Crystal  Space group  System  Functional  Result
ordered Mg0.5Zn0.5O  Cm  under biaxial strain of +1% in the (010) plane  rigid-ion Morse (force field)  energy relative to the unstrained cell 1.070 meV/atom; mean in-plane stress, positive in tension 1.465 GPa
ordered Si0.25Ge0.75  P3m1  under biaxial strain of +2% in the (0001) plane  CHGNet 0.3.0 (machine-learned potential)  energy relative to the unstrained cell 2.783 meV/atom; mean in-plane stress, positive in tension 0.933 GPa
MgHfSi2O7  C2  under uniaxial strain of +3% in the [010] direction  PBE  energy relative to the unstrained cell 5.079 meV/atom; uniaxial stress, positive in tension 4.827 GPa
WMo2N3  C2/m  sheared by +6.75% between the [001] and [010] axes  MACE-MPA-0 (machine-learned potential)  energy relative to the unstrained cell 28.36 meV/atom; shear stress 13.41 GPa